Calculated properties

ωB97X-D3(BJ) gives the transition state of the gas-phase protolysis Pt(CH2CHCH2)2 + HBr → Pt(CH2CHCH2)Br + CH3CHCH2 (singlet path) a breaking Pt–C bond length of 2.13 angstrom, a bond order (Mayer) of the Pt–C bond undergoing cleavage of 1.46, a breaking H–Br bond length of 1.92 angstrom, a bond order (Mayer) of the H–Br bond undergoing cleavage of 0.41, a bond-forming Pt···Br distance of 3.30 angstrom and a Pt–Br Mayer bond order (forming bond) of 0.13.
ωB97X-D3(BJ) predicts that the gas-phase protolysis Pt(CH3)(cod)F + HF → Pt(cod)F2 + CH4 (cod: 1,5-cyclooctadiene) has a Pt–C interatomic distance for the bond that reacts in the first reactant of 2.03 angstrom, a Mayer bond order of the reacting Pt-C bond in the first reactant of 0.94, a first reactant's Hirshfeld charge on platinum of 0.44 e, a reacting H-F bond distance in reactant 2 of 0.93 angstrom and a Mayer bond order (MBO) of the reactive H–F bond in the second reactant of 0.97.
ωB97X-D3(BJ) predicts that the bimolecular gas-phase exchange Pt(CH2CHCH2)2 + Ga(CH3)3 → Pt(CH2CHCH2)(CH3) + Ga(CH2CHCH2)(CH3)2 has a Pt–C interatomic distance for the bond that reacts in the first reactant of 2.11 angstrom, a Mayer bond order of the reacting Pt-C bond in the first reactant of 1.77, a first reactant's Hirshfeld charge on platinum of 0.27 e, a reacting Ga-C bond distance in reactant 2 of 1.97 angstrom, a Mayer bond order (MBO) of the reactive Ga–C bond in the second reactant of 1.03 and a Hirshfeld charge on Ga in the second reactant of 0.52 e.
ωB97X-D3(BJ) predicts that the transition state for the gas-phase protolysis reaction Pt(CH3)2(CO)2 + HCOOH → Pt(HCOO)(CH3)(CO)2 + CH4 (on the singlet surface) has a breaking Pt–C bond length of 2.27 angstrom, a bond order (Mayer) of the Pt–C bond undergoing cleavage of 0.46, a breaking H–O bond length of 1.49 angstrom, a bond order (Mayer) of the H–O bond undergoing cleavage of 0.25, a bond-forming Pt···O distance of 2.89 angstrom and a Pt–O Mayer bond order (forming bond) of 0.11.
ωB97X-D3(BJ) gives the gas-phase formation of PtF2(CO)2 and CH4 from Pt(CH3)F(CO)2 and HF by protonolysis a Pt–C interatomic distance for the bond that reacts in the first reactant of 2.05 angstrom, a Mayer bond order of the reacting Pt-C bond in the first reactant of 0.91, a first reactant's Hirshfeld charge on platinum of 0.34 e, a reacting H-F bond distance in reactant 2 of 0.93 angstrom and a Mayer bond order (MBO) of the reactive H–F bond in the second reactant of 0.97.
ωB97X-D3(BJ) predicts that the gas-phase protolysis Pt(MeCp)(CH3)I2 + HI → Pt(MeCp)I3 + CH4 has a Pt–C interatomic distance for the bond that reacts in the first reactant of 2.06 angstrom, a Mayer bond order of the reacting Pt-C bond in the first reactant of 0.92, a first reactant's Hirshfeld charge on platinum of 0.41 e, a reacting H-I bond distance in reactant 2 of 1.61 angstrom and a Mayer bond order (MBO) of the reactive H–I bond in the second reactant of 0.99.
ωB97X-D3(BJ) predicts that the reactant complex of the gas-phase protolysis Pt(CH3O)(MeCp)(CH3)2 + CH3OH → Pt(CH3O)2(MeCp)(CH3) + CH4 (singlet spin state) has a Pt–C separation for the bond that undergoes scission in the reaction of 2.05 angstrom, a Mayer bond order of the Pt–C bond broken in the reaction of 0.94, a H–O separation for the bond that undergoes scission in the reaction of 0.99 angstrom, a Mayer bond order of the H–O bond broken in the reaction of 0.89, a distance between the Pt and O atoms that become bonded in the reaction of 3.45 angstrom and a Mayer bond order of the Pt–O bond formed in the reaction of 0.06.